DFT results

formula  symmetry  case  functional  remark  highest zone-center phonon [cm⁻¹]
Ge2SSe3  Cm  -2.4% biaxial strain in the (001) plane  SevenNet-l3i5+D3(BJ) (machine-learned potential)  doubtful: it relaxed to a cell whose proportions differ from the given one's by over 8%; without LO-TO splitting  397